r²SCAN on r²SCAN+rVV10 geometries gives a surface Ta atom (bonded to 10 Ta, and to Cl and Si of the adsorbate; 0.1 Å above the adsorbate-free surface's top heavy atom) beside the adsorbed product of the step SiH2Cl* → SiH2* + Cl* (earlier: SiH2Cl2 dissociates at its bond to Cl) on clean Ta(110) surface (surface concentration Γ = 0.81 nm⁻²) (remark: the product may have lower forms) a Bader charge of Ta (ground state) of 0.29 e and a Bader charge of Ta (with the core hole, counting its charge) of -0.43 e.